Calculated properties

PET-OMAD-S (machine-learned potential) gives a neutral Zn antisite on the Te site (site 4 of 8) in Hg5 Te8 Zn3 [P1] (32-atom supercell, elemental reference states) an E_f of 2.13 eV.